Calculated properties

compound & symmetry & method & remark & energy of mixing ΔE_mix (reference states: CaGeN₂ and CaTiN₂, both in space group I4̄2d) [meV per atom] \\
\hline
Ca2TiGeN4 & I-4 & TPSS & doubtful: it includes the strain energy of another functional's geometry & 33.12 \\